DFT results

Formula & Space group & System & Theory & Remark & Result \\
\hline
Si vacancy on Si-terminated fluorite NiSi2(111) & - & most stable termination, unreconstructed & DFT (r2SCAN) & this method missed its lab check on pure metals' adatoms; which defect holds an off-stoichiometry is unsure; this ideal face wouldn't be stable in equilibrium & activation energy of diffusion, formation plus migration (stoichiometric crystal at 300 °C) 2.02 eV \\
HfSi$_{2}$ & Cmcm & Hf_Si–V_Si defect complex & DFT (r2SCAN) & this method missed its lab check on diffusion in compounds & activation energy of diffusion, formation plus migration (along c, stoichiometric crystal at 300 °C) 5.42 eV; migration barrier counted from the lowest metastable state on its path (along c) 1.22 eV \\
IrSi & Pnma & Si vacancy & DFT (r2SCAN) & this method missed its lab check on diffusion in compounds; the perfect crystal would probably distort at 0 K; the crystal distorts easily, so it may depend on the cell; may not be converged with the cell's size & activation energy of diffusion, formation plus migration (along b, stoichiometric crystal at 300 °C) 3.11 eV \\